Simulation summary

1. Ga2SbP [I-42d], (211) surface: r²SCAN+rVV10 surface energy γ 0.89 J m-2
2. CuBeGaSe$_3$(33$\bar{1}$) [Cc, no. 9]: r²SCAN+rVV10 surface energy γ 0.63 J m-2
3. Hf3V2Ga6 [Pmmn], (001) surface: r²SCAN surface energy γ 1.80 J m-2
4. KScSiO4 [P31c], (0001) surface: r²SCAN (remark: may be polar) surface energy γ 1.21 J m-2
5. B2 iron rhodium(110) [Pm$\bar{3}$m, no. 221]: r²SCAN surface energy γ 2.10 J m-2
6. MnSc$_2$O$_4$(100) [Fd$\bar{3}$m, no. 227]: r²SCAN (remark: may be polar) surface energy γ 1.59 J m-2
7. Cd$_2$ZnSe$_3$(100) [Cmc2$_1$, no. 36]: r²SCAN+rVV10 surface energy γ 0.46 J m-2
8. Ti$_6$GeN(10$\bar{1}$1) [R$\bar{3}$m, no. 166]: r²SCAN surface energy γ 2.20 J m-2
9. PbI$_2$Cl$_2$(31$\bar{2}$) [C2/c, no. 15]: r²SCAN+rVV10 (remark: perhaps lowered by a distortion) surface energy γ 0.14 J m-2
10. MgScAlO$_4$(10$\bar{1}$1) [R3m, no. 160]: r²SCAN surface energy γ 1.32 J m-2
11. CdV2O4 [Fd-3m], (311) surface: r²SCAN surface energy γ 1.32 J m-2
12. Ag$_2$HgTeBr$_2$(100) [Cmc2$_1$, no. 36]: r²SCAN+rVV10 (remark: perhaps lowered by a distortion) surface energy γ 0.29 J m-2
13. Ag$_2$ZnSnTe$_4$(101) [I$\bar{4}$, no. 82]: r²SCAN+rVV10 surface energy γ 0.40 J m-2
14. Hf$_3$SnO$_8$(001) [P1, no. 1]: r²SCAN surface energy γ 1.49 J m-2
15. Fe$_8$Co(001) [I4/mmm, no. 139]: r²SCAN surface energy γ 2.52 J m-2
16. Fe$_8$Co$_2$Cu(101) [C2/m, no. 12]: r²SCAN surface energy γ 2.49 J m-2